First-principles data

Q: What does rev-vdW-DF2 give for copper aluminum ditelluride (space group R3m)?
A: The density of states within about 0.2 eV of the Fermi level is 0.098 states/eV per atom.

Q: What does r2SCAN meta-GGA give for C3SiTiV (space group P3m1) (at 3 GPa)?
A: The density of states within about 0.2 eV of the Fermi level is 0.394 states/eV per atom.